Computed values

DFT (PBEsol) predicts that B2 MnNi (Pm-3m) has a density of states within about 0.4 eV of the Fermi level of 0.788 states/eV per atom, a spin polarisation near the Fermi level of -40.09 %, a largest spin moment on one atom of 3.427 μB, a Drude plasma energy (mean over directions) of 5.590 eV and a resistivity times mean free path, ρλ (mean over directions) of 7.645 10⁻¹⁶ Ω m².

PBE+D3(BJ) predicts that SnMo2WTe8 (Pm) has a density of states within about 0.4 eV of the Fermi level of 0.459 states/eV per atom.

rSCAN gives tetragonal hafnium dihydride a density of states within about 0.4 eV of the Fermi level of 0.185 states/eV per atom.

r2SCAN meta-GGA predicts that Ni3Pt2PdCo3Fe3 (Pm) has a density of states within about 0.4 eV of the Fermi level of 0.781 states/eV per atom, a spin polarisation near the Fermi level of -61.72 % and a largest spin moment on one atom of 3.047 μB.

DFT (PBE) predicts that a Zr atom occupying a Ti lattice site in Al2TiHf3C2 (P3m1) (1/4 substitution) has a density of states within about 0.4 eV of the Fermi level of 0.342 states/eV per atom.

optB88-vdW gives a Hg atom occupying a Ti lattice site (site 2 of 2) in Ti4C3 (R-3m) (1/16 substitution) (remark: doubtful) a density of states within about 0.4 eV of the Fermi level of 0.583 states/eV per atom.

DFT (PBE) predicts that a neutral W-on-Si antisite defect (next to 2 Nb, 5 Si and 3 W) in NbWSi4 (C2/m) (simulation box of 36 atoms) has a density of states within about 0.4 eV of the Fermi level of 0.276 states/eV per atom.

optB86b-vdW gives Co4Cu3 (P3m1) a density of states within about 0.4 eV of the Fermi level of 0.827 states/eV per atom, a spin polarisation near the Fermi level of -48.77 % and a largest spin moment on one atom of 1.578 μB.

r²SCAN+SOC predicts that Nb substituting for Ti (site 1 of 3) in TaTi3Si3Ge (Pmm2) (1 in 12) has a density of states within about 0.4 eV of the Fermi level of 0.514 states/eV per atom.

r2SCAN meta-GGA predicts that a Hf atom occupying a Zr lattice site (site 4 of 4) in Zr2As3P (Pm) (doped with 12.5% hafnium) has a density of states within about 0.4 eV of the Fermi level of 0.149 states/eV per atom.

DFT (PBE) gives a neutral Si vacancy (next to 3 Mo, 5 Si and 2 W) in W2MoSi6 (C2/m) (27-atom cell) a density of states within about 0.4 eV of the Fermi level of 0.345 states/eV per atom.

DFT (PBE) gives a Sr atom occupying a La lattice site in Ru2LaP2 (I4/mmm) (1/5 substitution) a density of states within about 0.4 eV of the Fermi level of 0.488 states/eV per atom.

DFT (PBEsol) predicts that RuPdSi4 (R-3m) has a density of states within about 0.4 eV of the Fermi level of 0.355 states/eV per atom.

PBE+D3(BJ) gives a Sb atom occupying a Cd lattice site in cadmium tin phosphide (CdSnP2) (R3m) (1/7 substitution) a density of states within about 0.4 eV of the Fermi level of 0.175 states/eV per atom.

DFT (PBE) gives a Sn atom occupying a Ti lattice site in NbTiBa2O6 (P4/mmm) (1/4 substitution) a density of states within about 0.4 eV of the Fermi level of 0.227 states/eV per atom.

SCAN gives a neutral missing Ru atom in ruthenium(III) bromide (RuBr3) (P6_3/mcm) (simulation box of 24 atoms) (remark: doubtful) a density of states within about 0.4 eV of the Fermi level of 0.813 states/eV per atom.

DFT (PBEsol) gives a neutral Mo vacancy (3-fold site) in HfMoCN (P3) (36-atom cell) a density of states within about 0.4 eV of the Fermi level of 0.320 states/eV per atom.

DFT (PBE) predicts that NaSbO3 (Pm-3m) has a density of states within about 0.4 eV of the Fermi level of 0.053 states/eV per atom.

r2SCAN meta-GGA predicts that a neutral missing P atom (next to 3 Mo, 2 Ta and 1 W) in Mo2WTaP4 (Amm2) (simulation box of 24 atoms) has a density of states within about 0.4 eV of the Fermi level of 0.508 states/eV per atom.

r2SCAN meta-GGA predicts that a neutral missing Nb atom in AlB2-type niobium diboride (P6/mmm) (simulation box of 24 atoms) has a density of states within about 0.4 eV of the Fermi level of 0.241 states/eV per atom.

DFT (PBE) gives barium disilicide (BaSi2) (P6/mmm) a density of states within about 0.4 eV of the Fermi level of 0.528 states/eV per atom.

DFT-LDA gives a neutral missing Ba atom in cubic perovskite MoBaO3 (Pm-3m) (simulation box of 40 atoms) a density of states within about 0.4 eV of the Fermi level of 0.373 states/eV per atom.

DFT-LDA gives B substituting for Si (next to 1 C) in SnCSi6 (P-42m) (1 in 24) a density of states within about 0.4 eV of the Fermi level of 0.239 states/eV per atom.

TPSS predicts that fcc indium has a density of states within about 0.4 eV of the Fermi level of 0.480 states/eV per atom.